- alpha-Cu3V2O8 [P-1], (210) slab: r²SCAN+U+rVV10 E_surf 0.86 J m-2
- TmNiSb [F-43m], (100) surface, no spin: DFT-r2SCAN E_surf 1.41 J m-2
- TmPdGa5 [P4/mmm], (101) slab: DFT-r2SCAN E_surf 1.08 J m-2
- AgAl3As2Te2 [P-4m2], (001) slab: DFT-r2SCAN (remark: may be polar) E_surf 0.85 J m-2
- RuBe7Ge8As16 [P1], (110) slab: DFT-r2SCAN E_surf 0.82 J m-2
- NdGaTe2 [Pmc2_1], (021) slab: r²SCAN+rVV10 E_surf 0.59 J m-2
- Ta11MoSi24 [C2], (010) slab: DFT-r2SCAN E_surf 2.41 J m-2
- Ta11PdSi24 [C2], (21-1) slab: DFT-r2SCAN E_surf 1.92 J m-2
- MgBr2 [R-3m], (0001) slab: r²SCAN+rVV10 E_surf 0.10 J m-2
- LaMgSi2 [I4_1/amd], (114) slab: DFT-r2SCAN E_surf 1.02 J m-2
- Co16ZnSi15 [Fm-3m], (110) surface: DFT-r2SCAN E_surf 1.28 J m-2
- ZnMn3Te4 [P-43m], (110) slab: r²SCAN+rVV10 E_surf 0.50 J m-2